Ga-for-Ge substitution at site 4 in plane 1 of the a-Ti0.33(Si,Ge)0.67-on-Si0.5Ge0.5 contact (coordination 2 Ti + 1 Ge + 2 Si, sample 4) by DFT (r2SCAN) => excess volume introduced by the dopant -0.144 Å3, remaining energy difference once the dopant is removed 0.00099 eV, residual volume change after dopant removal (absolute value) 0.24 Å3
B-on-Ge defect in atomic layer 4 (site 3, next to 3 Ge and 1 Si atoms) of the Si0.5Ge0.5/amorphous Ti0.50(Si,Ge)0.50 junction, sample 3 by DFT (r2SCAN) => excess volume introduced by the dopant -15.9 Å3, remaining energy difference once the dopant is removed 0.0021 eV, residual volume change after dopant removal (absolute value) 1.1 Å3
Sn for Si in plane 2 (site 4, with 2 Ti and 4 Si as neighbours) at a contact of amorphous Ti0.50Si0.50 on Si, sample 9 by DFT (r2SCAN) => excess volume introduced by the dopant 7.26 Å3, remaining energy difference once the dopant is removed 0.25 eV, residual volume change after dopant removal (absolute value) 3.4 Å3
Sn for Si in plane 2 (site 1, with 4 Si as neighbours) at a contact of amorphous Pt0.50Si0.50 on Si, sample 2 by DFT (r2SCAN) => excess volume introduced by the dopant 7.24 Å3, remaining energy difference once the dopant is removed 0.00048 eV, residual volume change after dopant removal (absolute value) 0.23 Å3
Ga-doped a-Ti0.33Si0.67/Si contact sample 2 (dopant on Si site 4, layer 2, coordination: 1 Ti + 4 Si) by DFT (r2SCAN) => excess volume introduced by the dopant -1.32 Å3, remaining energy difference once the dopant is removed 0.00010 eV, residual volume change after dopant removal (absolute value) 0.29 Å3
Sn for Si in plane 4 (site 3, with 4 Si as neighbours) at a contact of amorphous Ni0.50Si0.50 on Si, sample 4 by DFT (r2SCAN) => excess volume introduced by the dopant 7.19 Å3, remaining energy difference once the dopant is removed 0.00092 eV, residual volume change after dopant removal (absolute value) 0.16 Å3
phosphorus dopant replacing silicon at site 1 of atomic plane 3 (coordinated by 4 Si) at the interface between silicon and amorphous Pt0.50Si0.50, sample 3 by DFT (r2SCAN) => excess volume introduced by the dopant -1.63 Å3, remaining energy difference once the dopant is removed 0.00042 eV, residual volume change after dopant removal (absolute value) 0.010 Å3
In_Si impurity at film site 22 in wide sample 4 of the Si/a-Ti0.50Si0.50 interface (local coordination 8 Ti + 2 Si) by DFT (r2SCAN) => excess volume introduced by the dopant 5.95 Å3, remaining energy difference once the dopant is removed 0.00058 eV, residual volume change after dopant removal (absolute value) 0.56 Å3
Sb-on-Ge defect in atomic layer 5 (site 3, next to 2 Ge and 2 Si atoms) of the Si0.5Ge0.5/amorphous Ti0.50(Si,Ge)0.50 junction, sample 2 by DFT (r2SCAN) => excess volume introduced by the dopant 8.78 Å3, remaining energy difference once the dopant is removed 0.00085 eV, residual volume change after dopant removal (absolute value) 0.16 Å3
As for Si in plane 4 (site 4, with 4 Si as neighbours) at a contact of amorphous Ti0.50Si0.50 on Si, sample 9 by DFT (r2SCAN) => excess volume introduced by the dopant 4.44 Å3, remaining energy difference once the dopant is removed 0.00039 eV, residual volume change after dopant removal (absolute value) 0.084 Å3
sample 3 of the junction between amorphous Ti0.62(Si,Ge)0.38 and the underlying Si0.5Ge0.5 with one S atom in an interstice of the film (site 3, coordination shell of 4 Ti, 2 Ge and 1 Si) by DFT (r2SCAN) => excess volume introduced by the dopant 16.3 Å3, remaining energy difference once the dopant is removed 0.19 eV, residual volume change after dopant removal (absolute value) 2.6 Å3
P in a void on the film side of the a-Zr0.50Si0.50/Si interface (sample 2, site 2, coordinated by 3 Zr and 3 Si) by DFT (r2SCAN) => excess volume introduced by the dopant 4.47 Å3, remaining energy difference once the dopant is removed -0.00084 eV, residual volume change after dopant removal (absolute value) 0.26 Å3